First-principles data

SrAl₂Si₂(101̄1) surface in P3̄m1, No. 164, 9.7 Å thick by SevenNet-l3i5 (machine-learned potential) -> surface energy γ 0.6 J m-2
CoNiAl2 in P4/mmm, (110) surface, 8.0 Å film by DFT (PBEsol) -> surface energy γ 2.1 J m-2
ZnSb₂(001) surface in Pa3̄, No. 205, 6.6 Å thick by optB88-vdW (remark: doubtful: it includes the strain energy of another functional's geometry) -> surface energy γ 0.3 J m-2
ordered GeS₀.₅Te₀.₅(010) surface in Cm, No. 8, 8.1 Å thick by SevenNet-l3i5 (machine-learned potential) -> surface energy γ 0.2 J m-2
NaLaAg2Zn2 in Cm, (010) surface, 4.7 Å film by PET-OMAD-S (machine-learned potential) -> surface energy γ 0.8 J m-2
Al₂NP(112̄0) surface in P3m1, No. 156, 5.2 Å thick by DFT (PBEsol) (remark: doubtful: it includes the strain energy of another functional's geometry) -> surface energy γ 0.8 J m-2
dhcp cobalt(0001) surface in P6₃/mmc, No. 194, 6.0 Å thick by DFT (LDA) (remark: doubtful: it includes the strain energy of another functional's geometry) -> surface energy γ 2.8 J m-2 [observed: Co (Fm-3m): mean surface energy 1.95 J/m² (solid-vapour, near melting point)]
NiCu3 in C2/m, (010) surface, 5.0 Å film by MACE-MPA-0 (machine-learned potential) -> surface energy γ 1.7 J m-2
Cu₂Zn(001) surface in Cmcm, No. 63, 3.7 Å thick by PET-MAD-S 1.6 (machine-learned potential) -> surface energy γ 1.6 J m-2
HP3-silicon disulfide(110) surface, 13.3 Å thick by SevenNet-0 (machine-learned potential) -> surface energy γ 0.5 J m-2
TaW(010) surface in Imma, No. 74, 9.1 Å thick by DFT (PBE) -> surface energy γ 2.8 J m-2
fcc platinum(001) surface, 13.9 Å thick by MACE-MPA-0 (machine-learned potential) -> surface energy γ 2.0 J m-2 [observed: Pt (Fm-3m): mean surface energy 2.28 J/m² (solid at melting point)]
HgCdSTe in R3m, (11-20) surface, 6.6 Å film by PET-MAD-S 1.6+D3(BJ) (machine-learned potential) -> surface energy γ 0.4 J m-2
ordered Mg₀.₅Zn₀.₅O(010) surface in Cm, No. 8, 6.5 Å thick by PBE+D3 (remark: doubtful: it includes the strain energy of another functional's geometry) -> surface energy γ 1.5 J m-2
Ni₂MnFe(110) surface in P4/mmm, No. 123, 7.4 Å thick by MEAM (force field) -> surface energy γ 1.9 J m-2
cuprite cuprous oxide(111) surface, 10.0 Å thick by vdW-DF-cx (remark: doubtful: it includes the strain energy of another functional's geometry) -> surface energy γ 1.1 J m-2
cotunnite-type zirconia(001) surface, 6.5 Å thick by DFT (PBEsol) -> surface energy γ 1.1 J m-2 [observed: ZrO2 (amorphous): mean surface energy 0.7 J/m² (surface enthalpy, derived from experimental data)]
BaCr₂As₂(101) surface in I4/mmm, No. 139, 3.9 Å thick by PET-OMat-S (machine-learned potential) (remark: not the ground state) -> surface energy γ 0.9 J m-2
ScZnInO₄(112̄0) surface in R3m, No. 160, 6.8 Å thick by MACE-MPA-0 (machine-learned potential) -> surface energy γ 1.0 J m-2
MnP-type platinum silicide(001) surface, 14.8 Å thick by MACE-MPA-0 (machine-learned potential) -> surface energy γ 1.4 J m-2
Mg2ZnO3 in Immm, (001) surface, 17.9 Å film by PET-OMat-S (machine-learned potential) -> surface energy γ 2.0 J m-2
PdAu(112̄0) surface in R3̄m, No. 166, 4.2 Å thick by PET-OMat-S (machine-learned potential) -> surface energy γ 1.3 J m-2
Cs₂PtH₆(110) surface in Fm3̄m, No. 225, 12.5 Å thick by PW91 (remark: doubtful: it includes the strain energy of another functional's geometry) -> surface energy γ 0.1 J m-2
ordered Sc₀.₇₅Al₀.₂₅N(112̄0) surface in R3̄m, No. 166, 7.8 Å thick by DFT (LDA) (remark: doubtful: it includes the strain energy of another functional's geometry) -> surface energy γ 3.2 J m-2